Computed values

At the HSE06 on r2SCAN geometries level, an O atom (bonded to 2 In, 1 Ga and 1 Zn at 1.94 to 2.24 Å) in amorphous InGaZnO4 (cooled at 270 K/ps) (defect-free, quenched sample 3) (remark: such values missed their lab check; a learned potential made the glass) shows a ¹⁷O C_Q of -1.65 MHz.